First-principles data

Q: What does SevenNet-l3i5 (machine-learned potential) give for ordered InP₀.₅Sb₀.₅ (P3m1, no. 156) (remark: without LO-TO splitting)?
A: The highest phonon wavenumber at q = 0 (without LO–TO splitting) is 298 cm^-1.